The reaction N-H* + Ru(PhEt)(Et-chd) → N-Ru(Et-chd)(PhEt·H)* (Ru(PhEt)(Et-chd) = (1-ethyl-1,4-cyclohexadiene)(ethylbenzene)ruthenium) at a full inhibitor layer of acetic acid (bound by AcOH + NH2* → C2H3O2* + NH3; 4.3 per nm²) on amorphous Si3N4 surface with 4.3 NH2 nm⁻² and 4.3 NH nm⁻² (surface cell area 1.16 nm²) was studied in rev-vdW-DF2//r2SCAN+rVV10 (remark: not checked against measurements; crowded by its periodic images; its edge-sharing tetrahedra may be unusually reactive; one patch of a glass that a learned potential made; the slab has a lower form), where its activation barrier relative to the adsorbed state equals 3.37 eV.
the gas-phase dissociative electron attachment e⁻ + Mo(EtCp)(CO)2 → Mo(CO)2⁻ + EtCp was studied in PBE0-D3(BJ)//ωB97X-D3(BJ) (remark: not checked against measurements), where its thermochemical threshold at 0 K equals 3.04 eV.
The reaction O-H* + MoO2Cl2 → O-MoO2Cl* + HCl at a full inhibitor layer of trimethoxy(propyl)silane (bound by Si(nPr)(OMe)3 + H* → SiC5H13O2* + CH4O; 1.6 per nm²), less one molecule per cell, on a-Ta2O5 slab with 4.7 surface OH per nm² (A = 1.27 nm², P = 10 Pa) was studied in transition-state theory on rev-vdW-DF2//r2SCAN+rVV10 (remark: not checked against measurements; an unconfirmed saddle; one patch of a glass that a learned potential made; the slab has a lower form; with estimated vibrations), where its log10 of net reaction events per site per second at 250 °C, disregarding competing reactions equals 2.8, its log10 of net reaction events per site per second at 400 °C, disregarding competing reactions equals 2.2 and its log10 of net reaction events per site per second at 550 °C, disregarding competing reactions equals 1.7.
Within r2SCAN+rVV10, O-doped rock-salt (Fm3̄m) Al0.75Sc0.25N with 6.25% O on the anion sublattice and 2.08% charge-compensating vacancies on the cation sublattice (unstressed, disorder represented by a single Al35Sc12N45O3 quasirandom cell) (remark: this method missed its lab check) is found to have an energy above the wurtzite phase of 154.0 meV per formula unit.
Within r2SCAN+rVV10, a lone Se atom on a substrate-free monolayer of hexagonal BN with one vacant N site (the relaxed defect's two sides differ, and one is called the upper) (remark: r2SCAN+rVV10 missed the one such barrier measured; only between two bound sites, not for getting free; leaving the opening costs more) is found to have a barrier to pass through the sheet from where it lands (from above) of 3.34 eV and a barrier to pass through the sheet from where it lands (from below) of 3.34 eV.
The band of the bend of OH bonded to Ge (3 modes per cell) at the reacting site before the step O-H* + Hf(NEtMe)4 → O-Hf(NEtMe)3* + HNEtMe on germanium (100)-(2×1) surface with one OH group and one hydrogen atom per dimer and the groups lined up on one side of the row (1.3 nm² surface cell) was studied in rev-vdW-DF2 (remark: not checked against measurements), where its integrated IR absorption intensity per cell, polarised along the surface normal equals 94 km/mol.
a bilayer van der Waals heterostructure of SnS2 on ZrS2 in the antiparallel AbC BaC configuration (stacking sequence read from the bottom up, capital letters denote anions, lattice-matched by strain) was studied in HSE06-D3(BJ) on r2SCAN+rVV10 geometries (remark: not checked against measurements; sensitive to the layer spacing, which this method didn't relax), where its total energy relative to the AbC AcB stacking equals 16.00 meV per unit cell.
the gas-phase ion-pair dissociation e⁻ + WH4 → WH3⁺ (rearranged) + H⁻ + e⁻ was studied in B2GP-PLYP-D3(BJ)//ωB97X-D3(BJ) (remark: not checked against measurements; a ground state's spin is unsure), where its thermochemical threshold at 0 K equals 10.93 eV.
Within r2SCAN+rVV10, a free-standing (011) slab of polar orthorhombic (Pca21) ZrO2 with 4 cation layers (c as polar axis, F⁻ bound to the positive polar surface and F on O sites of the negative one, areal density 1 per 38 Å² each) (remark: not checked against measurements) is found to have a specific surface energy (mean of both faces, relative to the crystal and free HF and H2O at 0 K) of 1.03 J/m^2, a relative energy (references: monoclinic P21/c bulk, free HF and free H2O, 0 K) of 641.5 meV per cation, a polymorph energy of the bulk from which the slab was cut, measured from the monoclinic (P21/c) bulk of 34.8 meV per cation and a vacuum level of the positively polarized surface relative to the negatively polarized surface of 1.80 eV.
Within ωB97X-D3(BJ), gaseous Mo(CO)5 is found to have a μ_tot of 2.78 D.
CH3CH2CH3/IrAl(110) with mixed Al/Ir termination was studied in rev-vdW-DF2 (remark: this method missed its lab check on binding energies), where its adsorption free energy in the harmonic approximation at 200 °C and 10 Pa equals 0.72 eV, its adsorption free energy in the harmonic approximation at 300 °C and 10 Pa equals 0.93 eV and its adsorption free energy in the harmonic approximation at 400 °C and 10 Pa equals 1.15 eV.
the transition-state structure for vapor-phase formation of Hf(OSiH2OSiH2OH)Cl3 and HCl from HfCl4 and HOSiH2OSiH2OH (singlet path; second reactant: a molecular model of a pair of neighbouring silanols; surface modeled: silica) was studied in ωB97X-D3(BJ) (remark: another of the model's groups binds in the highest saddle, which may lie too low), where its distance between the Hf and Cl atoms of the bond being broken equals 2.72 Å, its Mayer bond order of the breaking Hf–Cl bond equals 0.46, its distance between the H and O atoms of the bond being broken equals 1.44 Å, its Mayer bond order of the breaking H–O bond equals 0.19, its forming Hf–O bond length equals 2.06 Å and its Mayer's bond order for the nascent hafnium-oxygen bond equals 0.71.
wurtzite AlN with In on 16.7% of the cation sites ((0001) film at +1% biaxial strain, one quasi-random Al40In8N48 cell) was studied in r2SCAN+rVV10, where its mean basal-plane Born effective charge of Al (⊥ c) equals 2.56 e, its mean transverse (Born) effective charge Z*_T of Al for displacement and polarization along c equals 2.70 e, its mean basal-plane Born effective charge of In (⊥ c) equals 2.65 e, its mean transverse (Born) effective charge Z*_T of In for displacement and polarization along c equals 2.91 e, its mean basal-plane Born effective charge of N (⊥ c) equals -2.58 e and its mean transverse (Born) effective charge Z*_T of N for displacement and polarization along c equals -2.73 e.
Within r2SCAN-D4/SMD//B3LYP-D4, the aqueous reaction Si(OH)2(CH3)(OSiH3) + NH3 → Si(OH)2(CH3)(NH2) + SiH3(OH) (undissociated molecules at 1 mol/L in pure water, no explicit solvent) (remark: checked against only a few measurements) is found to have a G(products) − G(reactants) at 25 °C of 56.3 kJ mol⁻¹.
gaseous GeH3I (name: iodogermane) was studied in ωB97M-V//ωB97X-D3(BJ), where its Ge 4p character of the excess-electron orbital in the relaxed anion equals 40 %, its I 5p character of the excess-electron orbital in the relaxed anion equals 32 %, its Ge 4s character of the excess-electron orbital in the relaxed anion equals 15 %, its H 1s character of the excess-electron orbital in the relaxed anion equals 10 % and its root-mean-square orbital radius r_rms of the excess electron (relaxed anion) equals 2.4 Å.
Within r2SCAN meta-GGA, the chlorine-on-oxygen substitutional defect in amorphous indium-gallium-zinc oxide (In:Ga:Zn molar ratio of 4:1:1) (n-type limit (E_F at the CBM), chemical potentials set by ½Cl2 and ½O2, original first shell of the O site: Zn at 2.02 Å, In at 2.16, 2.16 and 2.39 Å) (remark: a learned potential made the glass; not checked against measurements; one site in one model; in a larger cell the conduction band may take its electrons) is found to have a formation energy in charge state -1 of 3.02 eV.